Within r2SCAN+rVV10, Si0.5Ge0.5(100)-(2×1), with one H on each dimer atom, after replacing 3.3 H per nm² by Br (1.23 nm² cell) (remark: from a provisional projection; one random arrangement of the alloy) is found to have an ICOHP_avg of unbroken back bonds to Ge and Si (pre-modification, surface Si that bonds to 1 added Br) of -5.32 eV and an average ICOHP of intact back bonds to Ge and Si after modification, for surface Si bonded to 1 added Br of -5.29 eV.